Computed values

rVV10 run on bcc elemental tantalum, Zr_Ta, substitution level 1/32 (remark: doubtful: it includes the strain energy of another functional's geometry) finished: substitution energy = 0.5 eV
DFT-PBE run on monoclinic Ti2SiGe (space group P2/m, monoclinic), Zn_Ge, 1 in every 6, with +1.5% equibiaxial strain parallel to (001) in the ordered crystal's frame (remark: doubtful: it includes the strain energy of another functional's geometry) finished: substitution energy = 0.2 eV
DFT-PBEsol run on triclinic Al5GaP4Sb2 (space group P1, triclinic), S_Sb (next to 4 Al), substitution level 1/4 (remark: doubtful) finished: substitution energy = -1.1 eV
DFT (LDA) run on wurtzite silver monoiodide, Se_I, substitution level 1/18 (remark: doubtful: it includes the strain energy of another functional's geometry) finished: substitution energy = 1.4 eV
DFT-PBE run on trigonal MoW3S4Se4 (space group P3m1, trigonal), Bi_S (site 3 of 4), substitution level 1/12 (remark: doubtful: it includes the strain energy of another functional's geometry) finished: substitution energy = 2.9 eV
WC run on HfZrN2 (space group P4/mmm), B substituting for N (next to 2 Hf and 4 Zr), 1 in 16 (remark: doubtful: it includes the strain energy of another functional's geometry) finished: substitution energy = 2.7 eV
DFT-r2SCAN run on monoclinic GaInSc2N4 (space group P2_1/m, monoclinic), Cd_Ga, substitution level 1/4 (remark: doubtful: it includes the strain energy of another functional's geometry) finished: substitution energy = 2.5 eV
optB88-vdW run on HfZrSe3Te (space group Pm), In substituting for Zr, 1 in 4 (remark: doubtful: it includes the strain energy of another functional's geometry) finished: substitution energy = 3.4 eV